First-principles data

Within HISS, a P dopant on a C site next to a P dopant on a Si site in 4H-SiC (hexagonal C site plus cubic (k) Si site, M(q = +2) = 0 μ_B, M(q = +1) = 1 μ_B) (remark: one charge is never the lowest (negative U); the pair isn't bound at some charges; such barriers missed their lab check, and real ones can be far lower) is found to have a classical capture barrier from the configuration-coordinate curves (hole capture at charge +1) of 1.27 eV.

A C dopant on an O site in ordered Hf₀.₅Zr₀.₅O₂ [#7] (2Hf+2Zr-coordinated O site (mean 2.19 Å), net spin polarization 1 μB in the +3 charge state and 0 μB in the +2 charge state) was studied in r2SCAN (remark: it has rearranged away from the named sites; such barriers missed their lab check, and real ones can be far lower), where its classical capture barrier from the configuration-coordinate curves (electron capture at charge +3) equals 0.53 eV and its Marcus capture barrier (electron capture at charge +3) equals 0.36 eV.